Calculated properties

With GGA-PBEsol, we obtain for perovskite SrTiO3 with 1 Hf for Ti in 4 formula units ((111) film at +2% biaxial strain, space group P1, pseudocubic axes a ≤ b ≤ c, single domain at 0 K and fixed strain) (remark: the same calculation in r2SCAN+rVV10 missed its lab check; a very soft mode makes the permittivity uncertain normal to the film; for one orientation of the dopants; the cell is polar, so this may be a frozen ferroelectric's response; omits the quantum motion that keeps real SrTiO3 non-polar) a mean static permittivity of 68.6, a static permittivity normal to the film of 75.3, a static permittivity along a of 84.5, a static permittivity along b of 74.4 and a static permittivity along c of 46.8.
With rev-vdW-DF2, we obtain for SiI adsorbed on Ru/Si-terminated CsCl-type RuSi(110) a shortest bond from adsorbate Si to surface Ru of 2.31 Å, a shortest bond from adsorbate Si to surface Si of 2.77 Å and a Si-I bond length within the adsorbate of 2.45 Å.
With r²SCAN molecular dynamics, we obtain for one impact of a neutral 8 eV He atom on pristine tungsten (100) surface (normal impact, aim point at in-plane distances of 1.46 and 1.59 Å from two outermost-layer W atoms, sample at 0 K, depths referenced to the topmost host atom, negative outward) (remark: one trajectory, not a mean) a kinetic energy of the projectile (at 24.5 fs) of 1.37 eV, a kinetic energy of the projectile (at 28 fs) of 2.75 eV, a kinetic energy of the projectile (at 37.1 fs) of 5.81 eV, a kinetic energy of the projectile (at 44.4 fs) of 7.03 eV, a kinetic energy of the projectile (at 47.9 fs) of 7.15 eV and a kinetic energy of the projectile (at 54.9 fs) of 7.21 eV.
Calculations on Pd at the coincidence interface of Cu(111) with N-terminated WC-type TaN(0001) (one solute atom per 0.66 nm², matched at 4:3 surface cells, rotated by 30°, TaN strained by -0.6% and -0.6%) with r²SCAN (remark: not checked against measurements; an idealized interface, with no sites tried inside the TaN; the fracture surfaces are metastable) yield a free-surface segregation energy from a substitutional site in bulk Cu (negative if bound) (solute on the TaN fracture surface) of 1.20 eV.
With PBEsol on HSE06 geometries, we obtain for gold at an interstitial site (Au_i) in baddeleyite-type HfO2 (defect charge +2, electron spin 1/2, point symmetry close to Ci) (remark: this charge is never the stable one) a net spin on all the Au atoms of 0.42 electrons, a net spin on all the Hf atoms of 0.00 electrons and a net spin on all the O atoms of 0.59 electrons.
Calculations on Ga-substituted wurtzite Al0.75Sc0.25N (8.33% cation-site substitution) ((0001)-oriented film at 0% biaxial strain, single Al32Sc12Ga4N48 special quasirandom structure, monodomain) with r²SCAN (remark: not checked against measurements) yield a piezoelectric constant e33 of 2.05 C/m², a piezoelectric constant e31 of -0.66 C/m², a piezoelectric constant e15 of -0.26 C/m² and a piezoelectric constant e31,f of a clamped film of -1.66 C/m².
Calculations on ZrO2 (T phase, P42/nmc symmetry) (film constrained in plane to the (011) net of the polar phase, biaxially strained by -2%, in its own energetically favored orientation) with DFT-LDA (remark: the same calculation in r2SCAN+rVV10 missed its lab check; functionals disagree widely) yield a mean static permittivity (at fixed strain) of 41.2, a static permittivity normal to the film (at fixed strain, with its fourfold axis in the film's plane) of 66.6, a lowest principal static permittivity (at fixed strain) of 20.3, a middle principal static permittivity (at fixed strain) of 36.7 and a highest principal static permittivity (at fixed strain) of 66.6.
With GGA-PBEsol, we obtain for an isolated iridium adatom at an A step on Ir(111) (remark: the same calculation in r2SCAN+rVV10 missed its lab check on metal adatoms) an adsorption energy at the step's foot, from the free atom (negative if bound) of -7.881 eV.